When an In atom (bonded to 4 O; to 6 O without the defect; 2.64 Å from the defect) at an O vacancy holding two H (charge 0; as two H on metals; the missing O was bonded to 4 In; nearest metals In at 2.3 Å, In at 2.6 Å, In at 2.6 Å, In at 2.8 Å and Zn at 3.0 Å) in amorphous In-Zn oxide (In:Zn = 1:2) is calculated with LAK on r2SCAN geometries (remark: such values missed their lab check, which had only other elements; a learned potential made the glass), the C_Q(¹¹⁵In) is 239 MHz.
We ran r²SCAN on an In atom (bonded to 4 O; 2.65 Å from the defect) at an O vacancy (charge 0; the missing O was bonded to 3 In; nearest metals In at 1.7 Å, In at 2.0 Å, In at 2.6 Å, In at 3.8 Å and In at 3.8 Å) in amorphous In2O3 (remark: such values missed their lab check, which had only other elements; a learned potential made the glass; it may ionize in a larger cell) and found that its C_Q(¹¹⁵In) is 400 MHz and its electric field gradient asymmetry parameter is 0.55.